PET-OMAD-S (machine-learned potential) run on Sr3Au4Al2 in C2/m, no. 12 (remark: without LO-TO splitting) finished: highest optical phonon frequency at Γ = 268 1/cm
DFT-PBEsol run on SrIrNiZn in R3m, no. 160 (remark: without LO-TO splitting) finished: highest optical phonon frequency at Γ = 254 1/cm
PET-OMat-S (machine-learned potential) run on Zr2ZnSi in Amm2, no. 38 (remark: without LO-TO splitting) finished: highest optical phonon frequency at Γ = 342 1/cm
DFT-PBEsol run on MgZnSi2O6 in C2/c, no. 15 (remark: without LO-TO splitting) finished: highest optical phonon frequency at Γ = 1037 1/cm
DFT-PBEsol run on Ba8Sr6Ir in R-3, no. 148 (remark: without LO-TO splitting) finished: highest optical phonon frequency at Γ = 115 1/cm
MACE-MPA-0 (machine-learned potential) run on Sc8FeCu2 in C2/m, no. 12 (remark: without LO-TO splitting) finished: highest optical phonon frequency at Γ = 238 1/cm
PET-OMat-S (machine-learned potential) run on Ti3CuGa3 in C2/m, no. 12 (remark: without LO-TO splitting) finished: highest optical phonon frequency at Γ = 292 1/cm
DFT-PBEsol run on Co4Pt5Ni in P4/mmm (remark: without LO-TO splitting) finished: highest optical phonon frequency at Γ = 268 1/cm